DFT results

Crystal  Space group  System  Method  Remark  Substitution energy E_sub [eV]
Mg-Pd compound Mg4Pd3  R-3  Li at the Pd position (Li_Pd), 1 in 12  r2SCAN meta-GGA  -  1.13
ordered Ba0.5Sr0.25Ca0.25  P4mm  Cs at the Ba position (Cs_Ba) (next to 8 Ba, 4 Ca and 2 Sr), 1 in 16  BEEF-vdW  doubtful: it includes the strain energy of another functional's geometry  0.77
huanzalaite (MgWO4)  -  La at the W position (La_W), 1 in 8  mBEEF  doubtful: it includes the strain energy of another functional's geometry  4.13
LuBiO4  C2/c  N substituting for O (3-fold site), 1 in 16  HSE06 hybrid DFT  -  4.85
Mg3IrZn8  P3m1  Ag substituting for Mg (next to 4 Mg and 12 Zn), 1 in 9  optB88-vdW  doubtful: it includes the strain energy of another functional's geometry  0.04
chalcopyrite AgGaS2  I-42d  Y at the Ag position (Y_Ag), 1 in 16  PET-OMat-S (machine-learned potential)  -  -2.26
Cu3NbSe3Te  R3m  Sb at the Te position (Sb_Te), 1 in 4  r2SCAN meta-GGA  -  1.62
BeCu2Br4  I-42m  Se substituting for Br, 1 in 20  r2SCAN+rVV10  doubtful: it includes the strain energy of another functional's geometry  1.32
Ca-Mg-Ga compound CaMgGa2  Fm-3m  Zn at the Mg position (Zn_Mg), 1 in 8  r2SCAN meta-GGA  -  0.60
Ir-Rh-Al compound Ir3RhAl4  I4/mmm  Zn at the Al position (Zn_Al), 1 in 16  r2SCAN+SOC  doubtful: it includes the strain energy of another functional's geometry  0.91
tetragonal Cu2CdGeSe4  -  Ga at the Cu position (Ga_Cu), 1 in 8  r2SCAN meta-GGA  -  1.01
ordered In0.25Al0.75As0.75Sb0.25  Pm  Sn at the Al position (Sn_Al) (next to 4 As), 1 in 12  DFT-LDA  doubtful: it includes the strain energy of another functional's geometry  1.54
Mn3Al10  P63/mmc  As substituting for Al (12-fold site), 1 in 20  DFT (PBEsol)  -  0.19
cesium platinum hydride Cs2PtH4  P4_2/mnm  Ag at the Pt position (Ag_Pt), 1 in 4  HSE06 hybrid DFT  doubtful: it includes the strain energy of another functional's geometry  3.53
yttrium palladium zinc germanide YPdZnGe2  I-4m2  Sb at the Ge position (Sb_Ge), 1 in 10  DFT (PBEsol)  doubtful  0.70
magnesium iridium germanide MgIrGe  P-62m  Ga at the Ge position (Ga_Ge) (next to 3 Ir and 6 Mg), 1 in 9  SevenNet-0 (machine-learned potential)  -  -0.05
ordered InTe0.375Se0.375S0.25  Pm  Ga at the In position (Ga_In) (site 7 of 8), 1 in 16  optB86b-vdW  doubtful: it includes the strain energy of another functional's geometry  0.02
francium lutetium silver bromide Fr2LuAgBr6  I4/mmm  S at the Br position (S_Br), 1 in 18  HSE06 hybrid DFT  doubtful: it includes the strain energy of another functional's geometry  2.84
Ca2AgO6At  R3  Te at the At position (Te_At), 1 in 4  DFT (PBEsol)  -  -2.65
Ti-Co-Cu compound Ti4CoCu3  P4mm  Mg at the Ti position (Mg_Ti) (site 1 of 3), 1 in 16  BEEF-vdW  doubtful: it includes the strain energy of another functional's geometry  1.25
tungsten titanium vanadium carbide WTi2VC4  R-3m  Zr at the W position (Zr_W), 1 in 4  AM05  doubtful: it includes the strain energy of another functional's geometry  -1.27
GeSi5  P2  In at the Ge position (In_Ge), 1 in 8  r2SCAN+rVV10+SOC  doubtful: it includes the strain energy of another functional's geometry  1.29
ordered Sc0.2In0.6Ga0.2N  Imm2  Al at the In position (Al_In) (site 1 of 3), 1 in 15  vdW-DF2  doubtful: it includes the strain energy of another functional's geometry  -3.35
cesium aluminum telluride CsAlTe2  C2/c  Se at the Te position (Se_Te), 1 in 24  AM05  doubtful: it includes the strain energy of another functional's geometry  -0.67